Calculated properties

crystal, symmetry, system, method, remark, result
SrCu2Al3, Cmcm, -, PBEsol+D3, -, electronic density of states near the Fermi level (within about 0.4 eV) 0.247 states/eV per atom
BaAuAl6, P4/mmm, "substitutional gallium impurity at the aluminum site (Ga_Al) (5-fold site), 1/24 substitution", DFT (LDA), -, electronic density of states near the Fermi level (within about 0.4 eV) 0.259 states/eV per atom
Rh, -, "substitutional lead (Pb_Rh), 1/27 substitution", vdW-DF3-opt2, -, electronic density of states near the Fermi level (within about 0.4 eV) 1.472 states/eV per atom
HfNiP, Pnma, "neutral nickel vacancy defect (Vac_Ni), supercell of 24 atoms", AM05, -, electronic density of states near the Fermi level (within about 0.4 eV) 0.477 states/eV per atom
Mo4Co3, Cmmm, "neutral Mo-on-Co antisite, 28-atom cell", DFT (LDA), -, electronic density of states near the Fermi level (within about 0.4 eV) 1.086 states/eV per atom
Ta4Mo5, I4/mmm, -, DFT-r2SCAN, -, electronic density of states near the Fermi level (within about 0.4 eV) 0.659 states/eV per atom
Au16Cu15Mo, I4/mmm, -, DFT-PBEsol, -, electronic density of states near the Fermi level (within about 0.4 eV) 0.402 states/eV per atom
YZr4O9, P1, -, optB86b-vdW, "doubtful: the average over energy may be far from the value at the Fermi level itself, and can even change the other way", electronic density of states near the Fermi level (within about 0.4 eV) 0.304 states/eV per atom
Pt3Ge2, Cmcm, "Re substituting for Pt (10-fold site), 5.56% Re", DFT-PBEsol, -, electronic density of states near the Fermi level (within about 0.4 eV) 0.431 states/eV per atom
TaRuRhGa, I-4m2, -, BEEF-vdW, -, electronic density of states near the Fermi level (within about 0.4 eV) 0.344 states/eV per atom
Sc3Pd12Al, P4/mmm, "neutral boron at an interstitial site (B_i), supercell of 32 atoms", SOGGA, -, electronic density of states near the Fermi level (within about 0.4 eV) 0.502 states/eV per atom
HfMoCr4, F-43m, "Ta substituting for Hf, 1 in 4", HISS, -, electronic density of states near the Fermi level (within about 0.4 eV) 0.573 states/eV per atom
PtPd4InGe, P4/mmm, -, v2-sregTM, -, electronic density of states near the Fermi level (within about 0.4 eV) 0.461 states/eV per atom
TiPt6Sn, P4/mmm, "substitutional indium impurity at the tin site (In_Sn), 1/4 substitution", r²SCAN+SOC, -, electronic density of states near the Fermi level (within about 0.4 eV) 0.387 states/eV per atom
MgAuCu2, I4/mmm, "Pd substituting for Au, 11.1% Pd", r²SCAN-L, -, electronic density of states near the Fermi level (within about 0.4 eV) 0.293 states/eV per atom
Zr4CO, P2/m, -, MS-B86bl, -, electronic density of states near the Fermi level (within about 0.4 eV) 0.759 states/eV per atom
delta-Pd2Al3, -, "substitutional hafnium impurity at the aluminum site (Hf_Al) (6-fold site), 1/27 substitution", DFT-r2SCAN, -, electronic density of states near the Fermi level (within about 0.4 eV) 0.228 states/eV per atom
TiNbSi2As2, P4mm, "substitutional manganese impurity at the titanium site (Mn_Ti), 1/4 substitution", HSE12s, -, electronic density of states near the Fermi level (within about 0.4 eV) 0.257 states/eV per atom; spin polarisation near the Fermi level 2.91 %; total spin magnetic moment of the cell 3.494 Bohr magnetons; largest single-site spin moment (m_max) 4.174 Bohr magnetons
NbMo5Ir2, P-4m2, "substitutional iron impurity at the molybdenum site (Fe_Mo) (site 1 of 2), 1/20 substitution", DFT-PBEsol, -, electronic density of states near the Fermi level (within about 0.4 eV) 1.038 states/eV per atom; spin polarisation near the Fermi level -4.20 %; total spin magnetic moment of the cell 1.798 Bohr magnetons; largest single-site spin moment (m_max) 1.963 Bohr magnetons
Ti6RuAlC4, P-6m2, "neutral carbon vacancy defect (Vac_C) (site 2 of 2), supercell of 48 atoms", r²SCAN+rVV10, -, electronic density of states near the Fermi level (within about 0.4 eV) 0.402 states/eV per atom
Nb4Mn4Ru4AlGa3, P-43m, -, OFR2, -, electronic density of states near the Fermi level (within about 0.4 eV) 0.767 states/eV per atom; spin polarisation near the Fermi level -76.00 %; largest single-site spin moment (m_max) 1.044 Bohr magnetons
Sc2CoAl4Ge2, I4/mmm, "substitutional indium impurity at the germanium site (In_Ge), 1/8 substitution", vdW-DF3-opt1, -, electronic density of states near the Fermi level (within about 0.4 eV) 0.323 states/eV per atom
LaPo, Fm-3m, -, WC, -, electronic density of states near the Fermi level (within about 0.4 eV) 0.818 states/eV per atom
Cu3PSe4, P-43m, -, rVV10, -, electronic density of states near the Fermi level (within about 0.4 eV) 0.390 states/eV per atom